Calculations on a surface W atom (bonded to 10 W, and to O of the adsorbate; 0.3 Å above the adsorbate-free surface's top heavy atom) beside reacted Si(OEt)4 (split into C6H15O3Si (on W) and C2H5O (on W)) on clean W(110) (coverage 0.88 × 10¹⁴ cm⁻²) with RPBE ΔSCF on r2SCAN+rVV10 geometries (remark: its lab check passed, but had no case like this; other products may be lower) yield a binding energy of the W 4f7/2 photoemission line (zero at the Fermi level, calibrated using one measured line) of 31.83 eV and a ΔBE(W 4f7/2) vs. the substrate peak of 0.44 eV.